Calculated properties

We ran HSEsol on Ti4CP2N (P-3m1) and found that its calculated energy band gap is 0.00 eV.
When a sheet of NiO2 (R-3m) (3 layers) is calculated with LAK, the calculated energy band gap is 1.76 eV.
When a sheet of AuI (C2/m) (1 layer) is calculated with r2SCAN+D3(BJ), the calculated energy band gap is 2.09 eV.
We ran r²SCAN on a (11-20)-oriented surface of PdRh (P3m1) (6.8 Å film) and found that its calculated energy band gap is 0.00 eV.
We ran HSE06 on Ca10N4Se3S (P1) and found that its calculated energy band gap is 2.15 eV.
When a (100)-oriented surface of PbPd2Ce2 (P4/mbm) (11.7 Å film) is calculated with r²SCAN, the calculated energy band gap is 0.00 eV.
When Zn4TeSe3 (R-3m) is calculated with rVV10, the calculated energy band gap is 0.86 eV.
We ran GW (G₀W₀@PBE) on CdPb2O2Cl2 (C2/m) and found that its calculated energy band gap is 3.16 eV.
When a (001) film of Co4Fe3 (about 10 Å thick ({100} on the underlying cubic axes), with Pd for the outermost Co) is calculated with HISS, the calculated energy band gap is 0.00 eV.
When RhIrTa6 (Pm-3) is calculated with LDA, the calculated energy band gap is 0.00 eV.
We ran HSEsol on a (110) film of NbTi2Sb (about 10 Å thick (on the ordered crystal's own axes)) and found that its calculated energy band gap is 0.00 eV.
When a sheet of Sn2TeS6 (P-31m) (4 layers) is calculated with revTPSS, the calculated energy band gap is 1.04 eV.
We ran r2SCAN+SOC on the (001) surface of Sr2Rh3Sb4 (Fmmm) (19.9 Å film) and found that its calculated energy band gap is 0.00 eV.
When a (010)-oriented surface of Mo3TaTi (Fmm2) (6.8 Å film) is calculated with HSE06, the calculated energy band gap is 0.00 eV.
When a (100)-oriented surface of Ga2CuAsTe2 (I-4m2) (10.4 Å film) is calculated with HSE12s, the calculated energy band gap is 0.48 eV.
When Sn2BaRb2Se4 (C2/m) is calculated with HSE12, the calculated energy band gap is 1.31 eV.